Calculated properties

Crystal, Symmetry, System, Method, Remark, Result
Ti9NbZn2, P4/mmm, "Mg substituting for Ti (site 2 of 4), 1 in 18", r²SCAN, -, substitution energy E_sub 0.58 eV
In3GaSe4, Pmm2, "Hg substituting for Ga, 1 in 4", r2SCAN+D3(BJ), "doubtful: the moment doesn't fit the electron count, so bands are partly filled on this k-mesh", computed largest energy gap near the Fermi level 0.610 eV; computed E_gap (HOMO-LUMO) 0.000 eV
barium zinc phosphide (Ba3Zn2P4), "C2/m, No. 12", "(010) surface plane, slab thickness = 8.6 Å", GGA-PBEsol, -, conduction band minimum below the vacuum level 2.63 eV
indium zirconium fluoride (In2ZrF6), "C2/m, No. 12", "(010) surface plane, slab thickness = 11.6 Å", GGA-PBEsol, -, conduction band minimum below the vacuum level 3.52 eV
Ge8 S1 Se7, "Cm, No. 8", "substitutional arsenic on the selenium site (AsSe) (site 1 of 5), 1 in every 14 substituted", DFT-LDA, -, computed largest energy gap near the Fermi level 0.674 eV; computed E_gap (HOMO-LUMO) 0.000 eV
Hf4ZrSTe9, Cm, "sheet, 2 layers", rVV10, -, electron work function 4.95 eV
zinc phosphide (ZnP2), "Pna21, No. 33", "(100) surface plane, slab thickness = 18.4 Å", r²SCAN, -, valence band maximum below the vacuum level 5.19 eV
In4 N1 P3, "P3m1, No. 156", -, r2SCAN+D3(BJ), -, average volume per atom 22.8 Å^3/atom
calcium tin oxide (Ca2SnO4), "Pbam, No. 55", "substitutional sodium on the tin site (NaSn), 1 in every 4 substituted", r²SCAN, -, substitution energy E_sub 6.85 eV
LuFe4Cu3O12, Im-3, -, r2SCAN+rVV10, doubtful, electronic density of states near the Fermi level (within about 0.4 eV) 0.219 states/eV per atom; near-E_F spin polarization 23.65 %; largest single-site spin moment (m_max) 3.455 Bohr magnetons
NiS2, P21/c, "sheet, 4 layers", HISS, -, valence band maximum below the vacuum level 6.29 eV
intermetallic LuIrAl, "P-62m, No. 189", "substitutional tin on the aluminum site (SnAl), with 16.7% tin", HISS, -, electronic density of states near the Fermi level (within about 0.4 eV) 0.436 states/eV per atom
titanium rhodium silicide (Ti2RhSi2), "P4/mbm, No. 127", "neutral antisite silicon on the rhodium sublattice (SiRh), 30-site supercell", GGA-PBEsol, -, electronic density of states near the Fermi level (within about 0.4 eV) 0.654 states/eV per atom
tin silicide (Sn3Si7), "Imm2, No. 44", "neutral tin-site vacancy (VSn) (site 1 of 3), in the tin-rich limit, using a cell of 30 atoms", rev-vdW-DF2, doubtful: it includes the strain energy of another functional's geometry, defect formation enthalpy ΔH_f -0.60 eV
intermetallic CaAg3Ga3, "P21/m, No. 11", "(010) surface plane, slab thickness = 8.7 Å", SevenNet-l3i5 (machine-learned potential), "doubtful: the cells may differ in a second way, such as a distortion that only some of them made, so their differences needn't come from the stated change", surface energy γ 0.60 J/m2
tin nickel fluoride (Sn2NiF6), -, isolated sheet, N12, -, valence band maximum below the vacuum level 6.76 eV
beta-Al2TiO5, -, "substitutional zinc on the titanium site (ZnTi), 1 in every 6 substituted", SevenNet-0+D3(BJ) (machine-learned potential), -, substitution energy E_sub 7.76 eV
Sc8FeCu2, C2/m, "(110) surface, 4.5 Å film", r²SCAN, -, electron work function 2.98 eV
Al8 As6 P1 Sb1, "Pmm2, No. 25", "substitutional tin on the antimony site (SnSb), 1 in every 4 substituted", AM05, doubtful: it includes the strain energy of another functional's geometry, substitution energy E_sub 1.56 eV
Mo2 Re2 S5 Te3, "Pm, No. 6", -, HSE, -, electronic density of states near the Fermi level (within about 0.4 eV) 0.321 states/eV per atom
ZrTaCr2O8, Cmmm, "neutral Cr vacancy, 24-atom cell, from the pure elements", GGA-PBEsol, -, defect formation enthalpy ΔH_f 5.43 eV
Mg1 Si1 Te4 Tl2, "I-42m, No. 121", "(100) surface plane, slab thickness = 12.5 Å", HSE, -, conduction band minimum below the vacuum level 4.53 eV
tantalum iron telluride (TaFeTe2), "P3m1, No. 156", "isolated sheet, 2 layers thick", r2SCAN+D3(BJ), doubtful, electron work function 4.36 eV
intermetallic ZrAgAl, "P63/mmc, No. 194", -, HSE, -, electronic density of states near the Fermi level (within about 0.2 eV) 0.712 states/eV per atom
CaNi2, P63/mmc, "neutral Ni-on-Ca antisite, 36-atom cell", GGA-PBEsol, doubtful, total spin moment per cell 0.956 Bohr magnetons
Br4 Cd2 Cl4 K1 Rb3, "Amm2, No. 38", -, GGA-PBEsol, -, excess enthalpy over a mechanical mixture of I4/mmm Rb2CdCl2Br2 and I4/mmm K2CdCl2Br2 0.600 meV/atom
intermetallic Nb2AlW12, "I4/m, No. 87", -, GGA-PBEsol, -, shear sound speed (polycrystalline) 2.706 km/s; Θ_D (elastic) 358.9 K
intermetallic PtPd3In4, "R3, No. 146", "neutral antisite palladium on the indium sublattice (PdIn) (next to 6 In, 6 Pd and 1 Pt), 32-atom cell, chemical potentials of the pure elements", r²SCAN, doubtful, defect formation enthalpy ΔH_f 1.24 eV
K1 Ni2 P2 Sb2, "Immm, No. 71", -, r²SCAN, -, electronic density of states near the Fermi level (within about 0.4 eV) 0.416 states/eV per atom
cadmium zinc selenide (Cd5ZnSe6), "P1, No. 1", "substitutional indium on the cadmium site (InCd) (site 1 of 5), 1 in every 10 substituted", HSE, -, computed largest energy gap near the Fermi level 1.209 eV; computed E_gap (HOMO-LUMO) 0.000 eV
BeCd3Te4, I-42m, "(100) surface, 12.5 Å film", HSE, -, valence band maximum below the vacuum level 5.93 eV
intermetallic In9Sn2Bi, "P4/mmm, No. 123", "neutral antisite tin on the indium sublattice (SnIn) (site 1 of 4), 24-site supercell", GGA-PBEsol, -, electronic density of states near the Fermi level (within about 0.4 eV) 0.503 states/eV per atom